ScHf3C4 in C2/m
functional: r2SCAN
enthalpy of formation: -0.92 eV atom⁻¹

AgO$_2$ in Pa-3, no. 205
functional: r2SCAN
enthalpy of formation: 0.30 eV atom⁻¹

SnTaS3 in P1
functional: r2SCAN+rVV10
enthalpy of formation: -0.92 eV atom⁻¹

Ti$_2$MoReRh$_2$C$_3$ in R3m, no. 160
functional: r2SCAN
enthalpy of formation: -0.48 eV atom⁻¹

Li6Hg3Al4SiS14 in P3
functional: r2SCAN
enthalpy of formation: -1.13 eV atom⁻¹

Pt$_3$GaSi$_5$ in Pmn2$_1$, no. 31
functional: r2SCAN
enthalpy of formation: -0.41 eV atom⁻¹

Ti$_3$Ag$_4$C$_2$ in P-3m1, no. 164
functional: r2SCAN
enthalpy of formation: -0.48 eV atom⁻¹

Be$_8$Ge$_8$BiP$_{15}$ in P1, no. 1
functional: r2SCAN
enthalpy of formation: -0.28 eV atom⁻¹

TiVMoN$_3$ in P-6, no. 174
functional: r2SCAN
enthalpy of formation: -1.22 eV atom⁻¹

intermetallic HoNi4Au in F-43m, #216
functional: r2SCAN
enthalpy of formation: -0.39 eV atom⁻¹

TlBO$_2$ in P-1, no. 2
functional: r2SCAN
enthalpy of formation: -1.94 eV atom⁻¹

CaMgCu$_2$Al$_2$ in Cmmm, no. 65
functional: PBEsol
enthalpy of formation: -0.23 eV atom⁻¹

Ba$_4$Hf$_2$C$_2$O$_7$ in Pmma, no. 51
functional: r2SCAN
enthalpy of formation: -2.80 eV atom⁻¹

MgSc2O4 in Fd-3m
functional: PBEsol
enthalpy of formation: -3.35 eV atom⁻¹

TlTi$_{11}$Ge$_{11}$TaO$_{48}$ in Amm2, no. 38
functional: HSE06
enthalpy of formation: -2.37 eV atom⁻¹

Ti$_2$Mo$_5$Bi$_2$ in I4/mmm, no. 139
functional: rev-vdW-DF2
enthalpy of formation: -0.07 eV atom⁻¹

YB$_2$C in Pbam, no. 55
functional: r2SCAN
enthalpy of formation: -0.61 eV atom⁻¹

SrCuZnGaS$_4$ in Cc, no. 9
functional: r2SCAN
enthalpy of formation: -1.17 eV atom⁻¹

Pb3Mg2Se5 in R-3m
functional: r2SCAN+rVV10
enthalpy of formation: -0.95 eV atom⁻¹

Zr$_2$Cd$_3$ in R-3m, no. 166
functional: PBEsol
enthalpy of formation: -0.05 eV atom⁻¹

Ba$_4$Zr$_3$TiS$_{12}$ in P2$_1$/c, no. 14
functional: r2SCAN+rVV10
enthalpy of formation: -2.10 eV atom⁻¹

Bi$_5$Ir$_3$Mo$_{12}$O$_{48}$ in R3, no. 146
functional: r2SCAN
enthalpy of formation: -1.79 eV atom⁻¹

GdBi$_{16}$InAs$_6$Te$_{18}$ in P1, no. 1
functional: r2SCAN+rVV10
enthalpy of formation: -0.22 eV atom⁻¹

In23SnGeBi23 in Pm
functional: r2SCAN+rVV10
enthalpy of formation: -0.01 eV atom⁻¹

Ti$_3$SnO$_8$ in P2, no. 3
functional: r2SCAN+U
enthalpy of formation: -2.95 eV atom⁻¹

SiP in C2/m, no. 12
functional: HSE06
enthalpy of formation: -0.19 eV atom⁻¹
lab value: SiP (Cmc21): formation enthalpy = -61.9 kJ/mol (298 K)

FeSe$_2$ in Pbca, no. 61
functional: r2SCAN+rVV10
enthalpy of formation: -0.32 eV atom⁻¹
lab value: FeSe2 (phase not stated): formation enthalpy = -108.7 kJ/mol (298.15 K, derived from measured decomposition enthalpy at 857 K, decomposition calorimetry)

Chevrel-phase PrMo$_6$Se$_8$
functional: r2SCAN
enthalpy of formation: -0.86 eV atom⁻¹

In$_2$HfBr$_6$ in Fm-3m, no. 225
functional: r2SCAN
enthalpy of formation: -1.25 eV atom⁻¹

KAu in Pm-3m
functional: r2SCAN+rVV10
enthalpy of formation: -0.26 eV atom⁻¹

B2 AuZn
functional: r2SCAN
enthalpy of formation: -0.22 eV atom⁻¹
lab value: formation enthalpy = -46.1 kJ/mol (298 K)

BaBAsO5 in P3121
functional: r2SCAN
enthalpy of formation: -2.38 eV atom⁻¹